formula	system	functional	calculated bandgap [eV]
2H-CuAlO2	pressurized to 8 GPa	HSEsol	3.72